First-principles data

[r²SCAN+U] NaNp₂Cl₈ (C2/m): mean Bader basin volume (Na) = 10.1 Å³, mean Bader basin volume (Np) = 19.3 Å³, mean Bader basin volume (Cl) = 33.1 Å³
[r²SCAN] Sc₃CuAu₂ (P4/mmm): electrons per atom (filled shells, Sc 3d) = 1.9, band centre from the Fermi level (filled shells, Sc 3d) = -2.22 eV, electrons per atom (filled shells, Cu 3d) = 9.7, band centre from the Fermi level (filled shells, Cu 3d) = -3.26 eV, electrons per atom (filled shells, Au 5d) = 9.6, band centre from the Fermi level (filled shells, Au 5d) = -5.27 eV